Computed values

| Crystal | Space group | Case | Theory | Electronic density of states near the Fermi level (within about 0.2 eV) [states/eV per atom] |
|---|---|---|---|---|
| TaNb3 (110) | Fm-3m, #225 | 4.7 Å film | PBE | 1.422 |